Q: What does mBJ give for ZrGe₂N₄ (No. 160)?
A: The directionally averaged hole effective mass (harmonic mean) is 0.761 mₑ.

Q: What does r2SCAN give for Sb2Ga2PAs3 (Pm)?
A: The directionally averaged hole effective mass (harmonic mean) is 0.448 mₑ.

Q: What does AM05 give for zirconium tin sulfide (ZrSn₃S₈) (No. 166)?
A: The directionally averaged hole effective mass (harmonic mean) is 0.925 mₑ.

Task: estimate the PBE+D3 result for a sheet of SnSSe (+1.5% biaxial strain in its plane) (remark: doubtful).
Answer: directionally averaged hole effective mass (harmonic mean) 0.571 mₑ

Task: estimate the PBEsol result for CuAgAl2Se4 (I-4) (+1% biaxial strain in the (001) plane).
Answer: directionally averaged hole effective mass (harmonic mean) 0.344 mₑ, strain-induced change in total energy 0.896 meV/atom and average in-plane stress (tensile positive) 0.646 GPa

Q: What does PBE give for YInAlN3 (P3m1)?
A: The directionally averaged hole effective mass (harmonic mean) is 0.716 mₑ.

Q: What does PBEsol give for ZrPtS4 (P2/m) (-1.5% uniaxial strain along [010])?
A: The directionally averaged hole effective mass (harmonic mean) is 0.524 mₑ.

Q: What does rev-vdW-DF2 give for SnGe₇S₂Se₆ (No. 6) (+1.6% (001) biaxial strain, out-of-plane dimension fixed)?
A: The directionally averaged hole effective mass (harmonic mean) is 0.603 mₑ, the strain-induced change in total energy is 3.168 meV/atom and the average in-plane stress (tensile positive) is 1.405 GPa.

Q: What does PBE give for Li3LaPBi (P3m1) (remark: doubtful: the gap is so narrow that the bands may be inverted)?
A: The directionally averaged hole effective mass (harmonic mean) is 0.269 mₑ.

Task: estimate the PBE result for LaSnScTiO6 (F-43m).
Answer: directionally averaged hole effective mass (harmonic mean) 0.909 mₑ

Q: What does PBE give for NaNbS2 (P63/mmc)?
A: The directionally averaged hole effective mass (harmonic mean) is 0.659 mₑ.

Task: estimate the PBE result for lanthanum yttrium nitride (LaY₄N₅) (No. 166) (remark: doubtful: the gap is so narrow that the bands may be inverted).
Answer: directionally averaged hole effective mass (harmonic mean) 0.421 mₑ

Q: What does LDA give for WMoS₂Se₂ (No. 6) ((001) plane strained biaxially by +3%)?
A: The directionally averaged hole effective mass (harmonic mean) is 0.638 mₑ.

Task: estimate the TASK result for hafnium platinum silicide (HfPtSi) (No. 216).
Answer: directionally averaged hole effective mass (harmonic mean) 0.380 mₑ

Task: estimate the PBE+D2 result for Mg2CdZnO4 (P4mm).
Answer: directionally averaged hole effective mass (harmonic mean) 0.698 mₑ

Task: estimate the PBEsol result for scandium aluminum nitride (Sc₅Al₃N₈) (No. 156).
Answer: directionally averaged hole effective mass (harmonic mean) 0.426 mₑ and relative energy taking the P6̄m2 atomic ordering with 75% unlike-species pairs as zero -26.55 meV/atom